Sn-doped β-Ga2O3 (C2/m, 4.17% of Ga sites substituted, 1.6×10²¹ cm⁻³), neutral impurity under periodic boundary conditions, site surrounded by 6 O, site-symmetry group m (Cs), cell held at the undoped r2SCAN lattice, without spin-orbit coupling by TASK on r²SCAN geometries (remark: not checked against measurements) -> EF − E_CBM of the pure host at equal electron concentration with a homogeneous compensating background charge 1.288 eV
GaAs:Si (F-43m, N_Si = 8.1×10²⁰ cm⁻³, 3.7% of Ga sites), neutral dopants arranged periodically, fixed undoped r2SCAN cell, without spin-orbit interaction by TASK on r²SCAN geometries (remark: not checked against measurements; the sampled k-points may miss some valleys) -> EF − E_CBM of the pure host at equal electron concentration with a homogeneous compensating background charge 0.686 eV
ZnO:Si (P63mc, [Si] = 2.6×10²¹ cm⁻³, 6.25% of Zn sites), neutral dopants arranged periodically, fixed undoped r2SCAN cell, without spin-orbit interaction by TASK on r²SCAN geometries (remark: not checked against measurements) -> EF − E_CBM of the pure host at equal electron concentration with a homogeneous compensating background charge 2.439 eV
heavily nitrogen-doped 3C-SiC (F-43m, doping concentration 3.0×10²¹ cm⁻³, 6.25% C-site substitution), neutral dopants arranged periodically, fixed undoped r2SCAN cell, without spin-orbit interaction by LAK on r²SCAN geometries (remark: not checked against measurements) -> EF − E_CBM of the pure host at equal electron concentration with a homogeneous compensating background charge 0.952 eV
Te-doped InP (F-43m, 6.25% of P sites substituted, 1.2×10²¹ cm⁻³), periodically arranged neutral impurities, cell dimensions from r2SCAN+rVV10 for the undoped crystal, no spin-orbit interaction by DFT (r2SCAN) (remark: not checked against measurements; the sampled k-points may miss some valleys) -> EF − E_CBM of the pure host at equal electron concentration with a homogeneous compensating background charge 1.031 eV
As-substituted Si3Ge (P-4m2, 12.5% of the Ge sublattice, dopant concentration 1.5×10²¹ cm⁻³), ordered alloy, neutral dopants in a periodic supercell, undoped r2SCAN lattice parameters, without SOC by TASK on r²SCAN geometries (remark: not checked against measurements) -> EF − EC (rigid-band approximation, undoped host at the same electron concentration) 0.611 eV, N(EF) of the undoped host with rigid bands filled to the same electron concentration 6.1e+21 per eV per cm³
Te-doped 3C-SiC (F-43m, 7.6×10²⁰ cm⁻³, 1.56% of C sites substituted), neutral dopants arranged periodically, fixed undoped r2SCAN cell, without spin-orbit interaction by TASK on r²SCAN geometries (remark: not checked against measurements; the Fermi level is uncertain) -> Fermi level position above the CBM 0.529 eV
Ta-doped InGaZnO4 (R3m, 6.25% of In sites, 7.7×10²⁰ cm⁻³), crystalline, Ga and Zn in distinct layers, ordered neutral dopants, lattice constants fixed at pristine r2SCAN values, SOC neglected by DFT (r2SCAN) (remark: not checked against measurements) -> EF − E_CBM of the pure host at equal electron concentration with a homogeneous compensating background charge 1.423 eV